Calculated properties

| formula | symmetry | case | method | result |
|---|---|---|---|---|
| Au3Ag4Sn2 | C2/m | (100) surface, 8.9 Å film | PET-OMAD-S (machine-learned potential) | surface energy per unit area 0.92 J/m2 |
| Al2GeSe | Pmmm | - | DFT-r2SCAN | bulk modulus K 74 GPa |